Calculated properties

Cd3Nb, (111)-oriented film, ~12 Å thick, outermost Cd replaced by Pb
functional: r²SCAN
average DOS within approximately ±0.2 eV of the Fermi level: 0.553 states/eV per atom

Si2CGe (Pmn21)
functional: PBE+D3(BJ)
average DOS within approximately ±0.2 eV of the Fermi level: 0.166 states/eV per atom

Zr2HfN3 (P-3m1), (10-10) surface plane, slab thickness = 8.3 Å
functional: GGA-PBEsol
average DOS within approximately ±0.2 eV of the Fermi level: 0.485 states/eV per atom

MnW (Cmmm)
functional: GGA-PBEsol
average DOS within approximately ±0.2 eV of the Fermi level: 0.877 states/eV per atom
average band velocity magnitude at E_F: 4.474 10⁵ m/s
spin polarization near the Fermi level: 38.40 %
maximum spin magnetic moment on a single atom: 1.442 Bohr magnetons